Relaxed structures from a DFT study of an ordered monolayer of the alcohol C18H38O (R-OH → RO* + H*, R = octadecyl, H* on a surface anion) on bare MgO(100)

They can include metastable forms, forms that only their symmetry keeps from distorting, and reference structures, such as a clean host or a free molecule. Many lattices were held, and may come from another functional. Learned potentials proposed many of the starting structures, and made any amorphous part.

A slab (36 C, 76 H, 21 Mg and 23 O atoms), relaxed in rev-vdW-DF2 with the first 14 atoms held:
156
Lattice="-8.8991 2.9664 0 -2.9664 -5.9328 0 0 0 48" pbc="T T F"
O -4.468 -4.457 1
Mg -8.917 -2.973 1.04
Mg -5.951 -2.973 1.04
Mg -2.985 -2.973 1.04
O -10.401 -1.491 1
O -7.435 -1.491 1
O -4.468 -1.491 1
O -1.502 -1.491 1
Mg -8.917 -0.007 1.04
Mg -5.951 -0.007 1.04
Mg -2.985 -0.007 1.04
Mg -0.018 -0.007 1.04
O -7.435 1.476 1
O -4.468 1.476 1
O -8.915 -2.982 3.133
Mg -10.404 -1.484 3.14
Mg -7.428 -1.502 3.149
Mg -4.471 -1.51 3.119
O -8.914 -0.006 3.13
O -5.941 -0.016 3.149
O -0.017 -0.003 3.13
Mg -7.442 1.484 3.123
Mg -4.46 1.479 3.147
Mg -4.462 -4.436 3.165
O -5.944 -2.966 3.172
O -2.991 -2.957 3.17
Mg -1.508 -1.493 3.15
O -3.005 -0.019 3.158
O -4.461 -4.457 5.242
Mg -8.924 -2.962 5.231
Mg -8.913 -0.006 5.221
Mg -2.915 0.031 5.244
Mg -0.013 -0.007 5.233
Mg -6.015 0.053 5.215
O -10.362 -1.515 5.26
O -7.432 -1.472 5.253
O -1.482 -1.482 5.26
O -7.448 1.488 5.276
O -4.507 1.45 5.286
Mg -6.042 -3.06 5.426
Mg -2.897 -3.04 5.407
O -4.425 -1.396 5.404
H -4.738 -1.649 6.357
O -5.541 -2.561 7.363
O -3.084 -3.064 7.473
H -4.089 -2.973 7.694
H -9.43 0.749 7.838
H -6.902 -1.081 7.927
C -6.419 -2.007 8.321
H -10.641 -1.351 8.437
H -7.252 -2.72 8.525
C -2.228 -3.331 8.582
C -1.168 -2.247 8.743
H -3.999 -0.722 8.705
H -1.673 -1.264 8.786
H -7.457 1.613 9.296
H -5.174 0.402 9.413
H -2.839 -3.397 9.502
C -5.709 -1.695 9.633
C -4.669 -0.572 9.573
H -8.698 -0.462 9.943
H -5.217 -2.624 9.98
C -9.2 0.525 9.985
H -2.177 0.626 10.076
H -8.656 2.613 10.13
C -8.152 1.626 10.159
H -6.468 -1.442 10.397
H -8.582 -3.321 10.815
H -6.349 -4.352 10.948
C -3.84 -0.531 10.858
H -9.85 0.5 10.882
H -3.3 -1.492 10.961
C -2.839 0.617 10.965
H -3.257 -4.274 11.546
H -6.853 0.522 11.497
C -7.361 1.505 11.462
H -9.803 -2.333 11.628
C -9.296 -3.318 11.663
H -4.527 -0.484 11.727
C -1.997 0.523 12.24
H -6.772 -2.355 12.345
H -1.469 -0.451 12.254
H -8.07 1.51 12.314
C -3.947 -4.284 12.414
H -4.469 -3.307 12.399
C -8.526 -3.445 12.979
H -10.3 -0.328 13.023
H -5.058 1.501 13.017
H -7.989 -1.353 13.146
H -2.675 0.509 13.117
C -7.489 -2.342 13.187
C -3.132 -4.404 13.702
H -11.517 -2.419 13.721
H -9.245 -3.438 13.822
H -2.613 -2.307 13.85
H -4.969 -1.376 13.826
C -2.102 -3.289 13.882
H -6.214 -3.452 14.541
C -6.714 -2.464 14.499
H -8.468 0.669 14.512
H -3.822 -4.407 14.569
H -6.172 -0.372 14.643
C -5.672 -1.36 14.683
H -9.693 -1.421 15.214
C -10.204 -0.438 15.182
H -7.423 -2.445 15.35
H -0.784 -1.308 15.333
H -3.15 -0.367 15.301
C -9.173 0.675 15.368
H -2.006 -3.4 16.04
H -4.371 -2.459 16.021
C -4.879 -1.475 15.984
H -6.654 1.675 16.006
H -4.357 0.62 16.135
C -3.846 -0.362 16.164
H -7.87 -0.422 16.704
C -8.383 0.559 16.672
H -4.293 -5.285 16.768
H -10.837 -3.277 16.832
H -5.581 -1.464 16.841
C -7.356 1.675 16.863
H -7.802 -3.26 17.483
H -2.521 -1.455 17.483
C -3.041 -0.477 17.458
H -9.088 0.56 17.526
H -5.506 -4.309 17.606
C -2.018 0.647 17.634
H -2.465 -4.254 18.244
H -6.039 0.584 18.191
C -6.559 1.561 18.163
C -8.504 -3.248 18.341
H -9.022 -2.271 18.293
H -3.733 -0.481 18.324
C -4.174 -5.394 18.925
H -5.964 -2.277 18.924
H -0.681 -0.434 18.947
H -7.257 1.558 19.024
C -3.16 -4.264 19.107
H -3.685 -3.29 19.084
C -7.705 -3.333 19.641
H -7.198 -4.317 19.699
H -7.171 -1.239 19.69
H -9.536 -0.231 19.743
C -6.665 -2.219 19.778
H -1.9 0.526 19.791
C -2.353 -4.375 20.401
H -10.719 -2.377 20.414
H -8.398 -3.296 20.504
H -1.869 -2.258 20.615
C -10.253 -0.266 20.582
C -5.881 -2.276 21.087
H -5.13 -1.472 21.147
H -5.352 -3.238 21.191
H -3.048 -4.399 21.261
H -9.672 -0.373 21.512
H -6.553 -2.172 21.956

A slab (36 C, 76 H, 21 Mg and 23 O atoms), relaxed in rev-vdW-DF2 with the first 14 atoms held:
156
Lattice="-8.8991 2.9664 0 -2.9664 -5.9328 0 0 0 48" pbc="T T F"
O -4.468 -4.457 1
Mg -8.917 -2.973 1.04
Mg -5.951 -2.973 1.04
Mg -2.985 -2.973 1.04
O -10.401 -1.491 1
O -7.435 -1.491 1
O -4.468 -1.491 1
O -1.502 -1.491 1
Mg -8.917 -0.007 1.04
Mg -5.951 -0.007 1.04
Mg -2.985 -0.007 1.04
Mg -0.018 -0.007 1.04
O -7.435 1.476 1
O -4.468 1.476 1
Mg -4.461 -4.458 3.135
O -5.945 -2.976 3.144
O -2.991 -2.972 3.144
Mg -7.449 -1.498 3.148
Mg -4.472 -1.489 3.13
Mg -1.49 -1.488 3.14
O -8.919 -0.007 3.137
O -5.949 -0.014 3.14
O -2.982 -0.003 3.141
Mg -4.481 1.488 3.147
O -8.916 -2.977 3.153
Mg -10.393 -1.506 3.16
O -0.025 -0.001 3.161
Mg -7.429 1.485 3.156
Mg -5.97 -2.95 5.23
Mg -2.961 -2.949 5.222
Mg -8.918 -0.022 5.231
Mg -5.959 -0.008 5.226
Mg -3.003 -0.017 5.207
O -4.494 -4.418 5.336
O -10.406 -1.476 5.277
O -7.424 -1.488 5.29
O -4.467 -1.489 5.295
O -1.507 -1.482 5.273
O -7.443 1.445 5.275
O -4.453 1.461 5.278
Mg -8.877 2.923 5.319
Mg -8.917 -2.979 5.41
H -3.992 -4.744 6.784
O -3.457 -5.285 7.488
O -9.015 -3.21 7.61
H -2.289 -0.433 7.633
H -4.538 1.365 7.598
H -9.935 -3.142 7.94
H -6.742 0.1 7.986
H -9.173 1.099 7.962
C -1.433 -0.106 8.263
C -5.303 1.696 8.32
H -4.698 -1.097 8.602
C -0.734 -1.327 8.812
C -6.132 0.518 8.812
H -2.449 -2.648 8.941
H -1.843 0.52 9.082
H -7.758 -3.767 9.179
H -9.277 -1.034 9.307
C -5.246 -0.584 9.416
H -8.803 1.977 9.462
C -1.637 -2.272 9.593
H -6.857 -2.007 9.599
H -6.848 0.869 9.579
H -4.74 -3.314 9.951
C -9.742 -0.483 10.148
H -4.473 -0.126 10.065
C -6.044 -1.607 10.232
H -2.48 -4.84 10.373
H -2.128 -1.727 10.423
H -9.205 -3.108 10.771
C -5.203 -2.759 10.79
H -8.903 -0.097 10.762
C -10.567 -1.445 10.992
H -6.847 -4.14 11.098
H -6.549 -1.087 11.07
H -4.357 -2.345 11.374
H -1.718 0.499 11.388
C -9.717 -2.563 11.587
C -5.995 -3.731 11.674
H -2.169 -3.855 11.808
H -8.337 1.92 11.83
C -5.164 -4.892 12.227
H -8.905 -2.118 12.196
H -6.112 0.769 12.226
C -7.536 2.382 12.44
H -6.451 -3.174 12.516
H -3.836 -0.358 12.458
H -4.33 -4.491 12.835
H -1.682 -1.645 12.775
C -6.656 1.29 13.038
C -3.005 0.048 13.068
H -8.211 -0.199 13.223
H -11.022 -3.007 13.252
C -2.167 -1.111 13.616
H -5.998 -1.329 13.677
H -5.872 1.752 13.67
H -3.791 -2.526 13.841
C -7.438 0.273 13.861
H -3.488 0.581 13.91
H -10.526 -0.825 14.174
H -1.338 -0.706 14.227
C -2.967 -2.111 14.454
C -6.559 -0.81 14.479
H -8.129 -2.286 14.65
H -7.995 0.797 14.662
C -2.121 -3.258 15.01
H -5.959 -3.472 15.091
H -5.79 -0.34 15.122
H -3.739 -4.679 15.238
C -7.351 -1.829 15.293
H -3.46 -1.579 15.292
H -10.47 -2.967 15.589
H -10.197 0.124 15.623
C -2.919 -4.256 15.851
C -6.486 -2.93 15.9
H -7.902 -1.306 16.098
H -5.137 1.587 16.129
C -10.97 -2.43 16.418
H -5.689 -2.475 16.521
H -3.004 0.314 16.505
H -0.72 -0.887 16.647
C -7.287 -3.919 16.744
H -3.416 -3.721 16.683
H -10.152 -2.005 17.033
H -7.466 0.825 17.016
C -3.484 0.878 17.328
C -8.804 2.509 17.261
H -7.789 -3.374 17.567
H -5.146 -0.475 17.596
C -7.954 1.379 17.841
H -5.619 -4.633 17.927
H -3.011 -1.792 17.935
H -9.573 -0.034 18.117
H -0.408 0.082 18.086
C -4.303 -0.077 18.194
H -7.388 -1.259 18.447
H -7.128 1.81 18.439
C -8.744 0.401 18.71
C -3.495 -1.24 18.765
H -5.161 -2.598 18.976
H -4.767 0.492 19.024
H -3.026 -3.94 19.33
C -7.882 -0.726 19.28
H -2.665 -0.844 19.383
H -9.226 0.953 19.54
H -9.489 -2.177 19.556
C -4.331 -2.213 19.597
H -7.064 -0.287 19.881
C -3.512 -3.38 20.146
C -8.666 -1.722 20.132
H -4.807 -1.664 20.431
H -8.021 -2.538 20.497
H -4.138 -4.088 20.713
H -2.714 -3.024 20.818
H -9.115 -1.23 21.01
